Calculated properties

According to optPBE-vdW, Pd1 V5 in C2/m (remark: doubtful: it includes the strain energy of another functional's geometry) has a formation energy of -0.1 eV/atom.